Formula; Space group; Case; Theory; Volume [Å³ per atom]
tetragonal Pb3GeSe4; No. 123; -; DFT (PBEsol); 26.9
rhombohedral Pd5Pt3; No. 166; -; DFT (PBEsol); 14.7
In4P3Sb; Amm2; -0.75% biaxial strain in the (100) plane; PET-MAD-S 1.6 (machine-learned potential); 27.6
Ti2FeIr2PdAl2; P-4m2; -2% biaxial strain in the (001) plane; SevenNet-l3i5 (machine-learned potential); 14.2